When NaSrYH6 (space group P3) (temperature: 600) is calculated with self-consistent phonons (a learned potential corrected by r2SCAN, on DFT's structure as the potential relaxed it when warm), the lowest static frequency in the superlattice at 600 K by SCPH in a potential corrected to r2SCAN is 16 cm⁻¹, the static frequency of the softest mode that doubles the cell at 600 K by SCPH in a potential corrected to r2SCAN is 22 cm⁻¹, the static frequency of the lowest optical mode at Γ at 600 K by SCPH in a potential corrected to r2SCAN is 16 cm⁻¹, the static frequency of the lowest optical mode at Γ, if it's polar, at 600 K by SCPH in a potential corrected to r2SCAN is 16 cm⁻¹, the anharmonicity σ, with zero-point motion, at 600 K by SCPH in a potential corrected to r2SCAN is 0.41 and the vibrational free energy at 600 K by SCPH in a potential corrected to r2SCAN is 36.3 meV per atom.